First-principles data

r²SCAN predicts that the (013) surface of Rh8ZnGeSi2 (Pm) has a surface energy σ of 1.94 J/m2.
r²SCAN predicts that the (11-21) surface of BaGe4O9 (P321) has a surface energy σ of 0.91 J/m2.
r²SCAN predicts that Ho7FeNi8Sb8 (F-43m) has a modulus of rigidity (G) of 61 GPa and a Young's modulus E of 153 GPa.
r2SCAN+rVV10 gives GaGe2SbTe6 (P-31c, No. 163) a magnetic moment of 0.00 μ_B/atom.
r2SCAN+rVV10 gives ordered LiW2O4I1.5Br3.5 (P-1, No. 2) an incompressibility of 33 GPa.
G0W0 from r2SCAN predicts that yttrium pyrogermanate (Y2Ge2O7) (P4_32_12, No. 96) has a calculated lowest direct QP bandgap (G0W0, before subtracting the exciton binding energy) of 6.74 eV.
r²SCAN predicts that AlAs4Ca4Li (P2_1, No. 4) has an incompressibility of 47 GPa.
an independent-particle absorption spectrum (r2SCAN+rVV10, shifted to HSE06's gap) predicts that Rb2Te2 (Pbam) has a calculated absorption onset relative to the band gap of 0.46 eV, a birefringence (λ = 589 nm) of 0.612 and a n at 589 nm of 2.39.
r2SCAN, with independent particles predicts that GaRhRuZr (F-43m, No. 216) (gap: HSE06, wavelength: 365, period: 100, width: 30, height: 150) has a n_film(365 nm) of 4.09 and a thin-film extinction coefficient (k) at λ = 365 nm of 2.75.
HSE predicts that Ge4K10S17Zn4 (I-4m2, No. 119) has a calculated Eg (direct) of 3.17 eV, a density ρ of 2.60 g/cm³ and an energy relative to competing phases of -8 meV/atom. When Ge4K10S17Zn4 (cubic) is measured, the density is 2.612 g/cm³ (153 K, X-ray density).
HSE predicts that tetrafluorophosphorane (PHF4) (Cmcm, No. 63) has a calculated energy band gap of 9.66 eV.
r²SCAN gives L10 CoNi a smallest unscreened plasma frequency for any polarisation direction of 7.17 eV, a maximum plasma frequency over all directions of 7.57 eV, a Drude plasma frequency for E ∥ a of 7.57 eV, a plasma frequency ωp along b of 7.57 eV, a plasma frequency along the c axis of 7.17 eV and an rms Fermi velocity of 6.12 10⁵ m/s.
r²SCAN gives CuAu-ordered GaAlN2 (P-4m2) (temperature: 300) a max. principal κL (300 K, BTE, r2SCAN) of 158.42 W/mK, a Tr(κL)/3 of the isotopically pure material at 300 K (BTE, r2SCAN functional) of 154.71 W/mK, a four-phonon scattering rate of heat-carrying phonons normalized to their total rate at 300 K (Boltzmann equation, r2SCAN functional) of 2.1 %, a mean free path above which phonons carry half of the heat at 300 K (Boltzmann transport, r²SCAN) of 326.2 nm, a lattice thermal conductivity κa at 300 K from r2SCAN BTE calculations of 158.42 W/mK and a BTE-calculated b-direction phonon thermal conductivity κph at 300 K in r2SCAN of 158.42 W/mK.
r²SCAN predicts that the (10-10) surface plane of tungsten trioxide (WO3) (P31m, No. 157) (remark: may be polar) has a surface energy σ of 2.21 J/m2.
r²SCAN gives SrLaVO5 (P21/c) an incompressibility of 77 GPa.
r2SCAN+rVV10 predicts that ClF8P (C2/c, No. 15) has a heat of formation of -2.00 eV per atom. In the lab, ClF8P (phase not stated) shows a formation enthalpy of -436.7 kcal/mol (298 K).